N vacancy with added 2 F near the interface of Si3N4 on Si(001), 0.1 Å into the Si from interface 1 by HISS (remark: one site in one model; shallow levels aren't counted) => stable defect charge at EF − EV = 0, with EV that of Si 1 e, stable charge q with the Fermi energy at the bottom of the Si conduction band 0.00 e
H interstitial near the Si(001) interface with SiO2, 7.1 Å into the Si from interface 1, bonded to 2 Si at charge +1, bonded to 1 Si at charge -1 by HSE06 (remark: one site in one model; shallow levels aren't counted; its depth differs with its charge) => stable defect charge at EF − EV = 0, with EV that of Si 1 e, stable charge q with the Fermi energy at the bottom of the Si conduction band -1 e
a Si dangling bond (backed by two Si and one O) with P in place of the Si near the interface of Al2O3 on Si(001), 0.6 Å into the Si from interface 2, the lower (001) face of Si against Al2O3 by HISS (remark: one site in one model; shallow levels aren't counted) => stable defect charge at EF − EV = 0, with EV that of Si 0.00 e, stable charge q with the Fermi energy at the bottom of the Si conduction band -2 e